Computed values

Ga4TeSe2S [P3m1] was studied in PBE+D3(BJ), where its harmonic mean of the directional hole effective masses equals 0.282 m₀, its arithmetic mean of the Voigt and Reuss shear moduli equals 19.00 GPa, its Hill Young's modulus EH equals 47.17 GPa, its elastic stiffness coefficient c11 equals 88.68 GPa and its elastic stiffness coefficient c12 equals 23.24 GPa.

monoclinic Al2 As4 B1 Ga1 [Cm] (uniaxially strained by +0.8% along [100]) was studied in GGA-PBEsol (remark: doubtful: the gap is so narrow that the bands may be inverted), where its harmonic mean of the directional hole effective masses equals 0.182 m₀.

rhombohedral Al2 In1 N5 Sc2 [R3m] was studied in GGA-PBE, where its harmonic mean of the directional hole effective masses equals 0.628 m₀.

trigonal Al4 B1 N6 Sc1 [P3m1] was studied in GGA-PBEsol, where its harmonic mean of the directional hole effective masses equals 1.068 m₀.

Within vdW-DF-C09, monoclinic Ba1 Bi1 Cl8 La1 [C2] (uniaxially strained by +2% along [010]) is found to have a harmonic mean of the directional hole effective masses of 1.672 m₀.

4H-ZnS was studied in DFT-LDA, where its harmonic mean of the directional hole effective masses equals 0.399 m₀. In experiments on ZnS (phase not stated), the hole mass is 0.59 m_e.

trigonal C8 Si7 Zr1 [P3m1] was studied in GFN1-xTB (tight binding), where its harmonic mean of the directional hole effective masses equals 1.264 m₀, its elastic stiffness coefficient c11 equals 362.4 GPa, its elastic stiffness coefficient c12 equals 114.2 GPa, its elastic stiffness coefficient c13 equals 78.75 GPa and its elastic stiffness coefficient c33 equals 369.2 GPa.

Within revPBE, monoclinic Al1 Ga1 In1 N3 [Cm] is found to have a harmonic mean of the directional hole effective masses of 0.498 m₀.

Within PBE+D3, trigonal As1 Ga3 P2 [P3m1] (+0.8% biaxial strain parallel to (0001)) is found to have a harmonic mean of the directional hole effective masses of 0.170 m₀.

trigonal Bi3 Ge1 Sb1 Te7 [P3m1] was studied in optB88-vdW, where its harmonic mean of the directional hole effective masses equals 0.097 m₀.

rhombohedral Cd1 O3 Sn1 [R32] (+3% biaxial strain parallel to (11-20)) was studied in GGA-PBE (remark: doubtful: the gap is so narrow that the bands may be inverted), where its harmonic mean of the directional hole effective masses equals 1.443 m₀.

rhombohedral Cd1 O6 Sn2 Zn1 [R3] was studied in GGA-PBE, where its harmonic mean of the directional hole effective masses equals 2.566 m₀.

PbGe4Se3Te2 [R3m] (+2.4% biaxial strain in the (0001) plane) was studied in DFT-LDA (remark: doubtful: the gap is so narrow that the bands may be inverted), where its harmonic mean of the directional hole effective masses equals 0.128 m₀.

tetragonal Cs2 O8 Rb1 Ta1 [I-42m] (under biaxial strain of +3% in the (001) plane, other dimensions fixed) was studied in DFT-LDA (remark: doubtful), where its harmonic mean of the directional hole effective masses equals 5.594 m₀ and its E_strain equals 9.105 meV atom⁻¹.

B5P3As2 [R3m] (+1% biaxial strain in the (0001) plane) was studied in DFT-LDA, where its harmonic mean of the directional hole effective masses equals 0.276 m₀, its E_strain equals 3.182 meV atom⁻¹ and its mean in-plane stress (negative in compression) equals 4.140 GPa.

cubic Al1 F3 [Pm-3m] (-2% biaxial strain parallel to (001)) was studied in r²SCAN (remark: doubtful), where its harmonic mean of the directional hole effective masses equals 2.209 m₀.

orthorhombic Au1 Cs1 O1 [Cmcm] was studied in rSCAN (remark: doubtful), where its harmonic mean of the directional hole effective masses equals 0.795 m₀.

Within PW91, cubic CaF2 (under biaxial strain of +1% in the (001) plane, other dimensions fixed) is found to have a harmonic mean of the directional hole effective masses of 2.050 m₀.

SnGeSiS6 [Cc] (-2% biaxial strain in the (001) plane) was studied in r²SCAN (remark: doubtful), where its harmonic mean of the directional hole effective masses equals 1.104 m₀.

orthorhombic O9 Pb3 Ti1 Zr2 [Cmmm] was studied in DFT-LDA (remark: doubtful), where its harmonic mean of the directional hole effective masses equals 0.440 m₀.

Within GGA-PBEsol, tetragonal Al2 La1 O6 Y1 [P4/mmm] (remark: doubtful) is found to have a harmonic mean of the directional hole effective masses of 0.833 m₀.

cubic Ag1 O3 P1 [Fd-3m] was studied in r2SCAN+D3(BJ) (remark: doubtful), where its harmonic mean of the directional hole effective masses equals 1.640 m₀.

monoclinic Cd3 Mg2 S1 Te4 [Cm] was studied in DFT-LDA (remark: doubtful), where its harmonic mean of the directional hole effective masses equals 0.250 m₀.

orthorhombic Mg4 O5 Zn1 [Immm] was studied in PBE+D3, where its harmonic mean of the directional hole effective masses equals 2.181 m₀.

X1-Lu2SiO5 (-2.25% biaxial strain parallel to (001)) was studied in GGA-PBE, where its harmonic mean of the directional hole effective masses equals 2.034 m₀ and its mean in-plane stress (negative in compression) equals -6.279 GPa.

Y2ZrO5 [Pnma] (+3% uniaxial strain along [001], other dimensions held) was studied in GGA-PBEsol (remark: doubtful), where its harmonic mean of the directional hole effective masses equals 5.601 m₀.

Within GGA-PBEsol, Li2SiO3 [Cmc21] (-3.6% biaxial strain in the (001) plane, other dimensions held) is found to have a harmonic mean of the directional hole effective masses of 2.549 m₀ and a mean in-plane stress (negative in compression) of -8.294 GPa.

Sr2HfSiO6 [Fm-3m] was studied in r²SCAN (remark: doubtful), where its harmonic mean of the directional hole effective masses equals 1.166 m₀.

Within WC, monoclinic Si5 Sn1 [P21/m] (+1% biaxial strain parallel to (001)) (remark: doubtful: the gap is so narrow that the bands may be inverted) is found to have a harmonic mean of the directional hole effective masses of 0.233 m₀.

Within GGA-PBEsol, tetragonal Ge1 Hf1 O8 Sn1 Zr1 [I-4] (remark: doubtful) is found to have a harmonic mean of the directional hole effective masses of 2.886 m₀.

rhombohedral Ga1 In1 O6 Zn3 [R3m] was studied in DFT-LDA, where its harmonic mean of the directional hole effective masses equals 1.011 m₀.

Within DFT-LDA, orthorhombic Ca1 O4 Zn3 [Amm2] (under biaxial strain of +2% in the (010) plane, other dimensions fixed) (remark: doubtful) is found to have a harmonic mean of the directional hole effective masses of 0.724 m₀.